Calculated properties

[Ru(H2O)6]^3+ + C6H5O^- <=> [Ru(C6H5O)(H2O)5]^2+ + H2O (aqueous), ligand, in any protonation state: phenolate by PBE0-D3(BJ)/SMD//B3LYP-D4 with 12 explicit outer waters (remark: the same calculation in ωB97M-V/SMD missed its lab check; the method's mean absolute error on like measurements is 2.2 log units) → log10 of the stability constant at 25 °C 10.0
ferroelectric t-PbTiO3(001) (P4mm) between (001)-oriented platinum plates with no voltage across them, 13 cation planes thick, ending in TiO2, fcc Pt strained to fit the film, abrupt single-domain model, at the interface that the polarization points toward by r²SCAN+rVV10 (remark: not checked against measurements) → interface distance d from the film's terminal cations to the electrode's first atomic layer 2.04 Å, intralayer buckling of the electrode's 1st layer 0.00 Å, net Bader charge on the half of the electrode adjacent to the interface -1.92 e/nm², average Bader charge of the film's outermost O atoms -1.18 e, maximum height of the film's O atoms above its outermost cation plane -0.38 Å
atomic N adsorbed on α-cristobalite SiO2(101) with 4.9 single silanols per nm², coverage 0.61 per nm², reacted: NH (with H from the surface, on O) by r²SCAN+rVV10 (remark: this method missed its lab check; other products may be lower) → reactive adsorption energy relative to the gas-phase molecule (negative = exothermic) -1.73 eV
Ag in place of one Ir atom 0.7 Å below the stepped Ir(211) surface by rev-vdW-DF2 → Δz of Ag from the topmost clean-surface atoms (positive outward) -0.04 Å, Ag displacement from the ideal lattice site 0.73 Å, shortest Ag–Ir distance 2.77 Å, QTAIM charge of Ag 0.15 e, maximum host-atom displacement 0.08 Å
initially bare β-Si3N4(10-10), after adsorbing 0.8 HF per nm², 1.32 nm² cell by r²SCAN+rVV10 (remark: a rebuilt layer, which a real surface needn't reach) → mean net atomic charge (Bader) of added F with 1 Si neighbours -0.87 e, r(F-Si), average bond length for added F atoms bonded to 1 Si 1.580 Å
CoSi (#198), Zr(Si) defect by r²SCAN → relaxation volume in a 216-site supercell 12.1 Å³, nearest defect atom–Co distance 2.47 Å, Bader net charge of the zirconium atom forming the defect 1.49 e
a-HfO2 (6.7 OH/nm²), reaction O-H* + HfCp2Me2 → O-Hf(C5H5)Me2* + CpH (HfCp2Me2 = bis(cyclopentadienyl)dimethylhafnium) at a full inhibitor layer of acetylacetone (enol) (bound by Hacac + OH* → C5H7O2* + H2O; 3.3 per nm²), 1.19 nm² surface unit cell, gas-phase pressure of 10 Pa by transition-state theory on rev-vdW-DF2//r²SCAN+rVV10 (remark: not checked against measurements; from a constrained structure, not a true saddle; one patch of a glass that a learned potential made; with estimated vibrations) → log10 of the first-order rate constant for reaction of the adsorbed species, in s⁻¹, at 250 °C -29.8
adlayer of iPr-dad on Ni-terminated δ-Ni2Si(100) (axes b < a < c), 1.57 nm² cell, iPr-dad: 1,4-diisopropyl-1,4-diazabutadiene by optB88-vdW//rev-vdW-DF2 (remark: not checked against measurements) → average chemisorption or physisorption energy per adsorbate at 0.6 per nm², negative if bound -2.63 eV, average chemisorption or physisorption energy per adsorbate at 1.3 per nm², negative if bound -2.61 eV, average chemisorption or physisorption energy per adsorbate at 2.5 per nm², negative if bound -1.56 eV
4-layer stack of H-MoTe2 in AbA CaC BcB CbC stacking, atomic planes listed from the bottom, A/B/C for anions and a/b/c for cations by optB86b-vdW (remark: not checked against measurements) → interlayer spacing between layers 1 and 2 from the bottom (nearest atomic planes) 3.447 Å, interlayer spacing between layers 2 and 3 from the bottom (nearest atomic planes) 3.452 Å, interlayer spacing between layers 3 and 4 from the bottom (nearest atomic planes) 3.408 Å
t-phase ZrO2 (P42/nmc) with 6.25% La (cation-site basis) and 1.56% compensating O vacancies (O-site basis), polar-phase (111) in-plane lattice, ε∥ = +2%, this phase in its lowest-energy epitaxial orientation, single quasirandom Zr30La2O63 supercell by r²SCAN (remark: not checked against measurements; the tetragonal cell is distorted, and is tetragonal only on average) → pseudocubic lattice parameter, shortest axis 5.156 Å, intermediate pseudocubic lattice constant 5.179 Å, largest of the three pseudocubic cell lengths 5.284 Å
amorphous Ga2O3, Ga atom (with a share of the trapped electrons; neighbours O at 1.86, 1.92 and 1.96 Å; nearest metal Ga at 2.49 Å; 1.59 Å from the defect) at an O vacancy (charge 0; the missing O was bonded to 3 Ga; nearest metals Ga at 1.6 Å, Ga at 1.6 Å, Ga at 1.9 Å, Ga at 3.4 Å and Ga at 3.5 Å) by r²SCAN (remark: a learned potential made the glass) → defect-induced increase in the s-electron population of the atom's sphere 0.09
amorphous Ru37Ta37N26 (a-Ru37Ta37N26), nspin = 1 by r²SCAN (remark: a learned potential made the glass) → mean Bader charge q(N) -1.59 e, mean Bader charge q(Ru) -0.57 e, mean Bader charge q(Ta) 1.68 e